Calculated properties

At the r2SCAN level, KAu4Cd2 (#139) shows a mass density of 11.87 g cm⁻³, a cohesive energy of 2.64 eV atom⁻¹ and a N(EF) of 0.217 per eV per atom.
According to r2SCAN, 1T-Ta2CS2 (P-3m1) has a mass density of 8.75 g cm⁻³, a cohesive energy of 6.95 eV atom⁻¹ and a N(EF) of 0.27 per eV per atom.
According to r2SCAN, NaAlSi3O8 (Pc) has a mass density of 2.55 g cm⁻³, an energy relative to competing phases of 0 meV/atom and a cohesive energy of 6.19 eV atom⁻¹. In the lab, NaAlSi3O8 (albite, P-1) shows a density of 2630 kg/m³ (298 K).
According to r2SCAN+rVV10, KLaSe2 (#166) has a mass density of 4.38 g cm⁻³, an energy relative to competing phases of -104 meV/atom and a cohesive energy of 4.74 eV atom⁻¹.
At the r2SCAN+rVV10 level, Sr2SnSeS3 (#40) shows a mass density of 3.99 g cm⁻³, an energy relative to competing phases of 24 meV/atom and a cohesive energy of 4.37 eV atom⁻¹.
At the r2SCAN+rVV10 level, SrPtAs (P63/mmc) shows a mass density of 8.49 g cm⁻³, an energy relative to competing phases of 18 meV/atom, a cohesive energy of 4.84 eV atom⁻¹ and a N(EF) of 0.64 per eV per atom.
At the r2SCAN+rVV10 level, K3Tl3As2 (#189) shows a mass density of 5.51 g cm⁻³, an energy relative to competing phases of 65 meV/atom, a cohesive energy of 2.29 eV atom⁻¹ and a N(EF) of 0.38 per eV per atom.
At the r2SCAN level, ZnScON (#156) shows a mass density of 5.05 g cm⁻³, an energy relative to competing phases of -3 meV/atom and a cohesive energy of 5.27 eV atom⁻¹.
According to r2SCAN, Pd2CdH2 (I4/mmm) has a mass density of 10.10 g cm⁻³, an energy relative to competing phases of 132 meV/atom, a cohesive energy of 2.90 eV atom⁻¹ and a N(EF) of 0.23 per eV per atom.
According to r2SCAN, NaCuTe (Pnma) has a mass density of 5.43 g cm⁻³ and a cohesive energy of 2.98 eV atom⁻¹.
At the r2SCAN level, Li2Sr3SnSb4 (#122) shows a mass density of 5.05 g cm⁻³, an energy relative to competing phases of 152 meV/atom, a cohesive energy of 2.98 eV atom⁻¹ and a N(EF) of 0.08 per eV per atom.
According to r2SCAN+rVV10, Na2ZnSiTe4 (#5) has a mass density of 4.40 g cm⁻³ and a cohesive energy of 2.94 eV atom⁻¹.
At the r2SCAN level, (H3O)PbI3 (P63) shows a mass density of 4.24 g cm⁻³, an energy relative to competing phases of 17 meV/atom and a cohesive energy of 2.75 eV atom⁻¹.
At the r2SCAN+rVV10 level, Li4SrBi2Te (#123) shows a mass density of 5.39 g cm⁻³, an energy relative to competing phases of 46 meV/atom, a cohesive energy of 2.88 eV atom⁻¹ and a N(EF) of 0.05 per eV per atom.
According to PBEsol, Ba2PtBi2 (#71) has a mass density of 8.92 g cm⁻³ and a N(EF) of 0.31 per eV per atom.
According to rev-vdW-DF2, Cs2Au2Cl5 (#2) has a mass density of 4.77 g cm⁻³, an energy relative to competing phases of 79 meV/atom and a N(EF) of 0.05 per eV per atom.